First-principles data

Na2HgSiS3Te (No. 8) by DFT-HSE06 => theoretical minimum vertical band gap 2.066 eV
InAl2Bi3 (Imm2) by DFT-PBEsol (remark: without LO-TO splitting) => highest phonon wavenumber at q = 0 (without LO–TO splitting) 275 cm⁻¹
ScHfPtZn (No. 99) by DFT-PBEsol => compression modulus 126 GPa
TiVC (No. 166) by SG4 => mean atomic volume 11.7 Å3/atom
BaMgCu2P2 (P-3m1) by PET-OMat-S (machine-learned potential) => formation energy per atom -0.60 eV per atom
BaCu2Ni (No. 160) by PET-OMat-S (machine-learned potential) => elastic stiffness constant C44 10.02 GPa, Poisson's ratio (Voigt–Reuss–Hill average) 0.324
AlBiSe (P21/m), +1.2% uniaxial strain along [010] by HSE06+D3(BJ) => theoretical energy gap 0.94 eV
PdMgSn (No. 216) by MS-B86bl => formation energy per atom -0.59 eV per atom